Simulation summary

Formula	Symmetry	Method	Remark	Energy relative to the composition-weighted average of BaO and BaTe in their Fm-3m forms [meV/atom]
Ba2TeO	P4/mmm	DFT (LDA)	doubtful: it includes the strain energy of another functional's geometry	560.0
Ba4Te3O	Pm-3m	DFT (r2SCAN)	doubtful: the cell and its end members may not have kept one structure	337.0
Ba4TeO3	#221	PBEsol+D3(BJ)	doubtful: it includes the strain energy of another functional's geometry	536.6